V5Cr4 [I4/mmm]; r2SCAN-L; computed energy gap: 0.00 eV